- ZnBa2TeO6 (No. 225), (100) face, top layer O, then 2 Ba, from the bulk band edges: DFT-HSE06 conduction band minimum below the vacuum level 2.15 eV
- Cd4Te2SeS (No. 121), (001) face, top layer half a layer of Cd, then SeS, from the bulk band edges: r2SCAN+rVV10 conduction band minimum below the vacuum level 4.60 eV
- Al2BaSi2O8 (No. 147), (10-10) face, top layer half a layer of BaO2, then AlSiO, from the bulk band edges: DFT-r2SCAN conduction band minimum below the vacuum level 2.42 eV
- half-Heusler CoTiAs, (111) face, top layer Ti, then Co, from the bulk band edges: DFT-HSE06 conduction band minimum below the vacuum level 2.74 eV
- SiO2 (C2/c), (11-2) surface, ending in O over O, from the bulk band edges: DFT-r2SCAN conduction band minimum below the vacuum level 2.27 eV; vs lab value: SiO2 (phase not stated): electron affinity 0.9 eV
- K2NiZr2F12·6H2O (No. 14), (100) face, top layer F, then H, from the bulk band edges: DFT-HSE06 conduction band minimum below the vacuum level 1.36 eV
- tetragonal Pb2CsCl5, (001) face, top layer half a layer of Cs, then 2 Cl, from the bulk band edges: r2SCAN+rVV10 conduction band minimum below the vacuum level 1.32 eV
- TlGaTe2 (I4/mcm), (100) surface, ending in Te over TlGa, from the bulk band edges: DFT-HSE06 conduction band minimum below the vacuum level 4.57 eV
- Au5Y2F21 (No. 13), (10-2) face, top layer F, then F and F, from the bulk band edges: DFT-HSE06 conduction band minimum below the vacuum level 6.41 eV
- layered perovskite Ta2SrK2O7, (001) face, top layer K, then O, from the bulk band edges: DFT-HSE06 conduction band minimum below the vacuum level 1.30 eV
- VUCsO6 (No. 14), (021) face, top layer O (out of CsUV2O9), then CsUV2O8 (out of CsUV2O9) and O, from the bulk band edges: DFT-r2SCAN conduction band minimum below the vacuum level 4.34 eV
- LiSrP (P63/mmc), (10-10) surface, ending in Li (out of LiP) over P (out of LiP) and 2 Sr, from the bulk band edges: DFT-r2SCAN conduction band minimum below the vacuum level 1.37 eV
- rhombohedral GaLaO3, (10-11) face, top layer half a layer of LaO, then O, from the bulk band edges: DFT-HSE06 conduction band minimum below the vacuum level 0.86 eV
- GaZnON (No. 26), (010) face, top layer O, then Ga, from the bulk band edges: DFT-HSE06 conduction band minimum below the vacuum level 3.78 eV
- kesterite Cu2ZnGeS4 (I-4), (112) surface, ending in S (out of 4 S) over Cu2ZnGe, from the bulk band edges: DFT-r2SCAN conduction band minimum below the vacuum level 5.46 eV
- Tb3GaO6 (Cmc21), (110) surface, ending in O over Tb, from the bulk band edges: DFT-HSE06 (remark: 4f levels left out) conduction band minimum below the vacuum level 0.87 eV
- double perovskite IrPr2NaO6, (001) face, top layer 2 O, then NaIr, from the bulk band edges: DFT-HSE06 (remark: 4f levels left out) conduction band minimum below the vacuum level 4.18 eV
- hexagonal antiperovskite Ba3SbN, (10-10) face, top layer Sb, then Ba, from the bulk band edges: DFT-HSE06 conduction band minimum below the vacuum level 1.94 eV
- CdNaSb (No. 62), (100) face, top layer Na, then Cd, from the bulk band edges: DFT-HSE06 conduction band minimum below the vacuum level 2.36 eV
- Au2BaS2 (No. 141), (103) face, top layer half a layer of Au, then S, from the bulk band edges: r2SCAN+rVV10 conduction band minimum below the vacuum level 3.12 eV
- AlPO4 (No. 180), (10-12) face, top layer O, then O, from the bulk band edges: DFT-HSE06 conduction band minimum below the vacuum level 2.80 eV
- RbVP2S7 (C2), (001) surface, ending in half a plane of Rb over S, from the bulk band edges: r2SCAN+rVV10 conduction band minimum below the vacuum level 3.35 eV
- KF·2H2O (No. 26), (100) face, top layer 0.5 F (out of FH2O), then H, from the bulk band edges: r2SCAN+rVV10 conduction band minimum below the vacuum level 1.42 eV
- Ba8V7O22 (C2/m), (20-1) surface, ending in 2 O (out of BaO2) over BaO, VO, Ba (out of BaO2) and O, from the bulk band edges: r2SCAN+U conduction band minimum below the vacuum level 2.79 eV